With PBEsol, we obtain for the gallium aluminum phosphide Ga2AlP3 in P3m1 (+2.4% (0001) biaxial strain) a lowest ω_opt(Γ) (< 0 if imaginary) of 51.50 1/cm.